optPBE-vdW gives Ni3Pt5Si4 in I-42m (ordered, space group I-42m, 42% unlike pairs) an average volume per atom of 15 Å3/atom.